First-principles data

[HSE06+D3(BJ)] IrCrTe in Cmcm, no. 63, P = 4 GPa: calculated band gap = 0.00 eV
[OFR2] CoIrRe₆ in P4/mmm, no. 123: calculated band gap = 0.00 eV
[PBE0] InAg₂ScS₄ in P2/m, no. 10: calculated band gap = 2.63 eV
[HSE06] Cu₂Fe₃Ir₃ in Cmmm, no. 65, biaxially strained by -3.6% in the (001) plane: calculated band gap = 0.00 eV
[rVV10] Sn₃MgO₄ in I4mm, no. 107, at the lattice parameters of CdSn₃O₄: calculated band gap = 1.51 eV
[r2SCAN] Er6In2N in Fm-3m, on the lattice of La6In2N: calculated band gap = 0.00 eV
[r2SCAN] SrB₂MnO₆ in R3̄, no. 148, ferromagnetic alignment: calculated band gap = 2.29 eV
[rMS-RPBEl] YSb₂ in P4/nmm, no. 129: calculated band gap = 0.00 eV
[HSE06+D3] HfSe₃ in Cmcm, no. 63, biaxially strained by +0.5% in the (010) plane: calculated band gap = 0.94 eV; vs expt.: unstrained HfSe3 (ZrSe3 type, P21/m): optical gap = 1.02 eV (diffuse reflectance spectroscopy)
[HSE06] ordered Zr₀.₈Ti₀.₂N in R3̄m, no. 166: calculated band gap = 0.00 eV
[r2SCAN] PbSnMo₆ in Pm3̄, no. 200, biaxially strained by +0.75% in the (001) plane: calculated band gap = 0.00 eV
[HSE06] FeZrSi in P4/nmm, no. 129, at the lattice parameters of LuFeSi: calculated band gap = 0.00 eV